First-principles data

- LiScSi (space group P4/nmm): r²SCAN ΔHf -0.55 eV atom⁻¹
- AsCs2K (space group P63/mmc, no. 194): r2SCAN+rVV10 ΔHf -0.48 eV atom⁻¹
- NaAgSe (space group P4/nmm): r²SCAN ΔHf -0.75 eV atom⁻¹
- TiNb4Te4 (space group I4/m): r²SCAN ΔHf -0.48 eV atom⁻¹
- CaClNZn (space group Cmcm, no. 63): r²SCAN ΔHf -1.37 eV atom⁻¹
- LuYRh2 (space group Fm-3m): PBE ΔHf -0.88 eV atom⁻¹
- NaAuF4 (space group P4/mcc): r²SCAN ΔHf -1.85 eV atom⁻¹
- YCF2 (space group R-3m): r2SCAN+D4 ΔHf -2.89 eV atom⁻¹
- RbBF4 (rubidium fluoroborate) (space group R3m, no. 160): r²SCAN ΔHf -3.21 eV atom⁻¹ [experimental value: RbBF4 (Pnma): formation enthalpy = -1880 kJ/mol]
- cadmium tin diphosphide chalcopyrite: HSE06 ΔHf -0.17 eV atom⁻¹ [experimental value: formation enthalpy = -89.8 kJ/mol]
- LiMgTi2N (space group P3m1): PBEsol ΔHf -0.78 eV atom⁻¹
- YOI (yttrium oxide iodide) (space group P4/nmm, no. 129): r²SCAN ΔHf -3.01 eV atom⁻¹
- Mg6Ni16Si7 (space group Fm-3m): r²SCAN ΔHf -0.53 eV atom⁻¹
- Ga6ScTh2 (space group P6/mmm, no. 191): r²SCAN ΔHf -0.65 eV atom⁻¹
- P2Ru2Th (space group I4/mmm, no. 139): PBEsol ΔHf -1.07 eV atom⁻¹
- Ra2ZnSi (space group P63/mmc): PBEsol ΔHf -0.21 eV atom⁻¹
- Al2BaH2 (space group P-3m1, no. 164): r²SCAN ΔHf -0.43 eV atom⁻¹
- NbRuPt4Si (space group P4/mmm): r²SCAN ΔHf -0.70 eV atom⁻¹
- As2Ru2Sr (space group I4/mmm, no. 139): r²SCAN ΔHf -0.77 eV atom⁻¹
- BaO8Tl4V2 (space group P42/mnm, no. 136): r2SCAN+rVV10 ΔHf -2.08 eV atom⁻¹
- CdLuPt2Sb2 (space group P-4m2, no. 115): r²SCAN ΔHf -0.84 eV atom⁻¹
- TaSi2 (tantalum disilicide) (space group I4/mmm, no. 139): PBE ΔHf -0.41 eV atom⁻¹ [experimental value: TaSi2 (P6222): formation enthalpy = -116 kJ/mol (298.15 K)]
- AlAsO4 (aluminum orthoarsenate) (space group I41md, no. 109): PBE ΔHf -1.90 eV atom⁻¹ [experimental value: AlAsO4 (P3121): formation enthalpy = -1431.1 kJ/mol (298.15 K)]
- Li2N3NaO9 (space group C2/c, no. 15): r²SCAN ΔHf -1.01 eV atom⁻¹